First-principles data

| formula | symmetry | case | functional | remark | result | expt. |
|---|---|---|---|---|---|---|
| Ca$_{23}$HgSn$_4$O$_{32}$ | Cmmm, orthorhombic | - | r2SCANh | - | volume per atom 14.3 A^3/atom | - |
| TaW$_2$ | Cmcm, orthorhombic | - | r2SCAN | - | net spin moment 0.00 μB/atom | - |
| KLaTiOF$_6$ | P2$_1$, monoclinic | - | r2SCAN | - | self-trapping energy of the electron polaron 1.35 eV; energy of the self-trapped electron level below the conduction band edge 2.76 eV; self-trapping energy of a metal- or metalloid-centered electron polaron 1.35 eV | - |
| ErCo3Si2 | Imma | (011) surface, no spin | r2SCAN | - | vacuum work function 3.13 eV | - |
| TiNb$_4$S$_4$ | P$\bar{1}$, triclinic | - | r2SCAN | - | bulk elastic modulus 129 GPa | - |
| boron trisulfide (B$_2$S$_3$) | R$\bar{3}$, rhombohedral | - | optB86b-vdW | - | net spin moment 0.00 μB/atom | - |
| tetraarsenic trisulfide (As$_4$S$_3$) | P2$_1$/m, monoclinic | - | r2SCAN+rVV10 | - | bulk elastic modulus 11 GPa | As4S3 (dimorphite, Pnma): bulk modulus = 17 GPa (static compression) |
| Mg$_2$ZnTe$_3$O$_{12}$ | C2/m, monoclinic | - | HSE06 | - | calculated electronic band gap 3.58 eV | - |
| Sc$_3$Hf$_2$B$_4$N$_3$ | P6$_3$mc, hexagonal | - | r2SCAN | - | volume per atom 10.7 A^3/atom | - |
| BaSrGe | Pnma, orthorhombic | - | r2SCAN | - | calculated E$_g$^dir 0.19 eV | - |
| Ba5Ru2O9I2 | P63mc | (11-20) surface | r2SCAN+rVV10 | - | specific surface energy 0.85 J m-2 | - |
| MgHfNb$_6$O$_{11}$ | P2$_1$/m, monoclinic | - | r2SCAN0 | - | calculated electronic band gap 1.88 eV | - |
| NiPdF$_8$ | C2, monoclinic | - | r2SCAN+rVV10 | - | net spin moment 0.00 μB/atom | - |
| PdAuRe2N4 | P-6m2 | - | r2SCAN | - | volume per atom 11.4 A^3/atom | - |
| Mg$_3$AsN | P6$_3$/mmc, hexagonal | - | r2SCAN | - | rigidity modulus 57 GPa; Young's modulus (Y) 139 GPa | - |
| Gd$_{12}$Mg$_3$Al$_{10}$Si$_6$O$_{48}$ | P1, triclinic | - | r2SCAN | the magnetic order is undecided | net spin moment 0.00 μB/atom | - |
| Mg$_2$GeSiN$_4$ | Pc, monoclinic | - | G0W0 from r2SCAN (with r2SCAN's spin-orbit coupling added) | - | calculated direct bandgap E$_g$,dir (G0W0 with SOC) 5.70 eV; calculated G₀W₀+SOC gap difference E$_g$(direct) − E$_g$(fundamental) 0.21 eV | - |
| ScMgPt$_2$ | Fm$\bar{3}$m, cubic | - | r2SCAN | - | rigidity modulus 28 GPa; Young's modulus (Y) 78 GPa | - |
| cesium trifluorostannate (CsSnF$_3$) | R3m, rhombohedral | - | r2SCAN | - | heat of formation -2.66 eV per atom | - |
| MgZnSiO$_4$ | Pnma, orthorhombic | - | HSE06 | - | calculated electronic band gap 5.59 eV | - |
| BeAl$_2$SnN$_4$ | Pc, monoclinic | - | r2SCAN | - | ρ 4.60 g cm⁻³; energy above the lowest-energy combination of other phases 42 meV per atom; crystal binding energy relative to isolated atoms 5.20 eV per atom | - |
| Ba$_2$SrB$_2$N$_4$ | Fd$\bar{3}$m, cubic | (311) face | r2SCAN | perhaps lowered by a distortion | specific surface energy 0.92 J m-2 | - |
| Ga2AlGe3As3O18 | P321 | - | r2SCAN+rVV10, averaged at 300 K | - | direction-averaged hole mass 1.50 mₑ | - |
| ordered MgSe$_{0.5}$S$_{0.5}$ | R$\bar{3}$m, rhombohedral | - | HSE06 | - | calculated E$_g$^dir 3.74 eV; calculated band gap with SOC 2.77 eV | - |
| Be$_4$BPS$_4$ | R3m, rhombohedral | - | HSEsol | - | net spin moment 0.00 μB/atom | - |
| Cs$_2$InBr$_3$F$_2$ | P4/mmm, tetragonal | - | r2SCAN+rVV10 | - | volume per atom 30.1 A^3/atom | - |
| CuMg$_2$InW$_4$O$_{16}$ | P2/c, monoclinic | - | HSE06 | - | heat of formation -2.13 eV per atom | - |
| TaV2In2C2 | P-3m1 | - | PBEsol | - | rigidity modulus 91 GPa; Young's modulus (Y) 229 GPa | - |
| beryllium silicon nitride (BeSiN$_2$) | P2$_1$2$_1$2$_1$, orthorhombic | - | r2SCAN | - | net spin moment 0.00 μB/atom | - |
| Ga$_3$AsS$_3$ | Pmn2$_1$, orthorhombic | - | r2SCAN+rVV10 | - | bulk elastic modulus 51 GPa | - |
| BaY$_4$Au$_4$ | Immm, orthorhombic | - | r2SCAN | - | volume per atom 27.9 A^3/atom | - |
| WC-type tantalum(IV) carbide | - | - | r2SCAN | the magnetic order is undecided | max. atomic moment 0.26 Bohr magnetons; μ_0M_s 0.33 T; spin polarization ratio at the Fermi energy (absolute value) 10 %; energy change from FM to the most stable non-FM ordering 0.5 meV per magnetic atom | - |